the gas-phase dissociation RhF2(NH2)⁻ → RhF(NH2) + F⁻ by ωB97M-V//ωB97X-D3(BJ) (remark: not checked against measurements; a ground state's spin is unsure) → ΔE of dissociation at 0 K 2.80 eV
Ru (space group P63/mmc), Cl trapped at a vacancy by PBEsol on rescaled r²SCAN geometries (remark: not checked against measurements; the small cell strains the interstitial, raising its energy) → log10 of the vacancy concentration per host atom required to trap 50% of the Cl at 100 °C -85.4, log10 of the vacancy concentration per host atom required to trap 50% of the Cl at 400 °C -47.8, log10 of the vacancy concentration per host atom required to trap 50% of the Cl at 800 °C -30.3
CdTe (space group F-43m, no. 216), 90° Shockley partial dislocation, Burgers vector 1/6⟨112⟩, line along ⟨110⟩, glide plane (111), core structure: glide set, unreconstructed, dipole array with cores 22 Å apart by r2SCAN meta-GGA (remark: not checked against measurements) → (ΔV/V_bulk)_min of the atomic Voronoi cells at the Te core -3.2 %, max[(V_Voronoi − V_bulk)/V_bulk] over atoms at the Te core 4.0 %
zinc-blende InP (space group F-43m, no. 216), point defect As_In, net charge +2 per defect, number density 1 x 10^20/cm^3, scattering by free charge carriers excluded by HSE06 (partly with r²SCAN force constants) + T-matrix and Boltzmann transport (remark: the same calculation in r2SCAN missed its lab check on dopants that give free carriers; the defect's scattering is probably a little low) → relative decrease in lattice thermal conductivity κL at 300 K 50 %, 300 K thermal resistivity rise due to defects 14 m K/kW
bare Cu(100), ordered monolayer of the thiol C12H26S (R-SH → RS* + ½ H2, R = dodecyl), 4.51 molecules per nm², 2 per cell by optB88-vdW on rev-vdW-DF2 geometries (remark: not checked against measurements; noisy by about 0.05 eV) → substrate work function before coating 4.85 eV
LiTaO3 (space group R3c), LiNbO3-type structure, in uniaxial strain normal to (0001), lateral lattice held by DFT (PBEsol) (remark: past the first instability in r2SCAN) → true tensile stress at 27% strain 30.1 GPa, true tensile stress at 30% strain 29.3 GPa
amorphous In-Zn-O with In:Zn = 1:1, O atom (neighbours Zn at 2.04 Å (which has 4 O), In at 2.15 Å (6 O), In at 2.18 Å (6 O), In at 2.41 Å (6 O)), quenched sample no. 4, free of defects by r²SCAN ΔSCF (remark: not checked against measurements; a learned potential made the glass) → O 1s chemical shift in binding energy, referenced to the average of all O sites in the defect-free film -0.34 eV
gas-phase negative ion formation via e⁻ + AuCl(NH3) → Au(NH3) + Cl⁻ by CCSD(T)//ωB97X-D3(BJ) (remark: not checked against measurements) → thermochemical threshold at 0 K 0.84 eV
[In(C2O4)(OH)(H2O)3] in water, octahedral, singlet, ligand bound by 2 carboxyl O; ligand, in any protonation state: oxalate by ωB97M-V/SMD//B3LYP-D4 with no outer waters → minimum WBI of the In–O bonds to the ligand's carboxyl donor atoms 0.34, highest In–O(carboxyl) Wiberg bond order 0.35, Wiberg bond order of the In–hydroxide bond 0.61, minimum indium–water Wiberg bond index 0.26, largest In–water Wiberg bond order 0.27
bare wurtzite ZnO(10-10), reaction ZnCl2(TMEDA)* + 2 H* (on O) → Zn vacancy holding 2 H + ZnCl2(TMEDA)(g) (TMEDA = tetramethylethylenediamine) at a top Zn atom (originally bonded to 3 O), 1.34 nm² cell by r²SCAN+rVV10 (remark: not checked against measurements; a state may be metastable) → etch product desorption energy 3.01 eV
amorphous form of Pd78Cu6Si16, nonmagnetic calculation by PBEsol on rescaled r²SCAN cells (remark: not checked against measurements; a learned potential made the glass) → mass density (ρm) 10.54 g/cm^3
amorphous InGaZnO4 cooled from the melt at 270 K/ps, O atom (bonded to 2 In and 1 Ga; 2.53 Å from the defect) at an O vacancy holding two H (charge +2; as one H on metal and a hydroxyl; the missing O was bonded to 2 In, 1 Ga and 1 Zn; nearest metals Ga at 1.7 Å, Zn at 2.2 Å, In at 2.3 Å, In at 2.3 Å and In at 3.7 Å) by LAK on r²SCAN geometries (remark: such values missed their lab check; a learned potential made the glass) → ¹⁷O quadrupolar coupling constant C_Q 6.14 MHz
alpha-quartz SiO2 (space group P3221, no. 154), H_i–O_i pair, charge 0, spin 1/2, about C1 symmetry, nucleus: Si with 4 O at 1.60 to 1.64 Å, 2.68 Å from the atom with the most spin by PBEsol on HSE06 geometries (remark: the isotropic part lacks core polarization) → isotropic HFCC of ²⁹Si 4.26 MHz, silicon-29 dipolar hyperfine coupling constant (A∥ − A_iso)/2 -1.01 MHz
non-crystalline In–Ga–Zn oxide with [In]:[Ga]:[Zn] = 5:1:6, O atom (bonded to 1 In, 1 Ga and 1 Zn; 2.87 Å from the defect) at an O vacancy holding one H (charge -1; as H on metal; the missing O was bonded to 1 In, 1 Ga and 1 Zn; nearest metals Ga at 1.8 Å, Zn at 2.1 Å, In at 2.7 Å, In at 3.0 Å and Zn at 3.0 Å) by r2SCAN meta-GGA (remark: not checked against measurements; a learned potential made the glass; it may ionize in a larger cell; metals trap two of the electrons, and in HSE06 such forms are almost never as stable as charge +1; includes a lasting rearrangement of the glass; without the cell's charged background, about 0.2 eV higher per unit of positive charge; with the core hole its sign may differ) → O 1s binding energy shift in the initial-state approximation, relative to the O mean in the pristine film 0.30 eV, initial-state oxygen 1s core-electron binding energy minus that of the same atom without the defect 0.08 eV
single Rh adatom on Rh(111) with the in-plane lattice expanded by 3% in both directions by transition-state theory on RPBE with PBEsol's prefactor (remark: not checked against measurements; the program warned about an electronic state; functionals disagree on its spin) → hopping rate per path in the easiest direction at 25 °C 9.4e+07 s⁻¹, hopping rate per path in the easiest direction at 100 °C 7.8e+08 s⁻¹, hopping rate per path in the easiest direction at 250 °C 8.7e+09 s⁻¹, hopping rate per path in the easiest direction at 400 °C 3.3e+10 s⁻¹
reaction Ir(EtCp)(chd)* → Ir(cyclo[C(CHCH3)CHCHCHCH])(chd)* + H* on Ir(111), chd: 1,3-cyclohexadiene by rev-vdW-DF2 (remark: this method missed its lab check) → activation energy (Ea) relative to the adsorbed reactant state 0.61 eV, saddle-point energy with respect to the gaseous reactant -0.68 eV
TS for the homogeneous vapor-phase exchange of ligands that converts SiHCl3 and BCl3 into SiCl4 and BHCl2, on the singlet potential energy surface by ωB97X-D3(BJ) → bond-breaking Si···H distance 1.63 angstrom, MBO of the breaking Si–H bond 0.50, bond-breaking B···Cl distance 1.89 angstrom, MBO of the breaking B–Cl bond 0.88, incipient Si–Cl bond distance 2.40 angstrom, Mayer bond order of the developing silicon–chlorine bond 0.55
Mn substituting for Al at the metastable form of the coincidence interface of RuAl(110) with O-terminated α-quartz SiO2(0001), one solute atom per 1.26 nm², matched at 10:6 surface cells, rotated by 0°, SiO2 strained by 1.1% and -1% by DFT (PBEsol) (remark: the same calculation in r2SCAN missed its lab check; an idealized interface, with no sites tried inside the SiO2; the partner has distorted; the clean interface may be only metastable; the interface was relaxed in a higher electronic state; the conductor would break within itself first; the fracture surfaces are metastable; the bare oxygen-rich face may have a lower form) → Rice-Wang change in work of separation per solute atom, solute on the RuAl fracture surface (negative if embrittling) 0.06 eV
diamond cubic Si (space group Fd-3m, no. 227), Au_Si–C_Si pair, charge 0, Cs but nearly C3v symmetry, local vibrational mode: the 2nd highest of 2 by HSE06 at r²SCAN's lattice → harmonic vibrational frequency (64-site supercell, single k-point) 648 1/cm
MoSi2-type Ti2Zn, r²SCAN geometry by PBEsol + Boltzmann transport with a constant mean free path (remark: not checked against measurements) → three-axis-averaged transverse orbital Δρ/ρ(0) at Bℓ = 100 T nm (ℓ the mean free path) 0.47 %, three-axis-averaged transverse orbital Δρ/ρ(0) at Bℓ = 1000 T nm (ℓ the mean free path) 22 %, three-axis-averaged longitudinal orbital magnetoresistance at Bλ = 100 T·nm 0.22 %, three-axis-averaged longitudinal orbital magnetoresistance at Bλ = 1000 T·nm 10 %
substitutional I at the Si site 4.2 Å below the Si-terminated (011) surface of MnP-type RhSi, axes chosen so that b < a < c by r²SCAN+rVV10 on rescaled rev-vdW-DF2 geometries (remark: the same calculation in rev-vdW-DF2 missed its lab check on pure metals; a whole plane shifted sideways, so it may depend on the slab's size) → formation energy of substitutional I on the Si site relative to HI(g) − 1/2 H2(g) and Si(s) 3.14 eV
Zn_Ta substitutional defect in amorphous TaC, averaged over sites by r2SCAN meta-GGA (remark: not checked against measurements; a learned potential made the glass) → substitution energy with bulk Zn and bulk Ta as reference states 2.71 eV
ZrO2 (space group P42/nmc, no. 137), point defect Ge_Zr by HSE06 hybrid DFT (remark: this charge state isn't settled) → shortest Ge–O bond length, q = +4 1.80 angstrom, distance of the Ge atom from the lattice site, charge +4 0.07 angstrom, shortest Ge–O bond length, q = +2 1.79 angstrom, distance of the Ge atom from the lattice site, charge +2 0.06 angstrom, shortest Ge–O bond length, q = 0 1.79 angstrom, distance of the Ge atom from the lattice site, charge 0 0.00 angstrom
amorphous hydrogenated silicon carbonitride (a-SiCN:H) containing 39 at.% hydrogen (Si36N22C28H54 model), reaction Si-C + H2 → Si-H + H-C of one molecule with one Si-C bond, at a representative 1.85 Å Si–C bond, attacked Si coordinated by 1 H, 1 N and 2 C, leaving C by 1 H and 3 Si at 106°, 110° and 116° to the bond by PBE0-D3(BJ) on r²SCAN+rVV10 geometries (remark: the glass is a bond-switching model) → calculated zone-center band gap of the bare supercell before adding the molecule 5.67 eV, calculated zone-center band gap of the supercell with the intact molecule next to the reaction site 5.67 eV, calculated E_LUMO − E_HOMO at Γ for the TS cell 5.49 eV, calculated product-state energy gap of the cell at the Gamma point 5.66 eV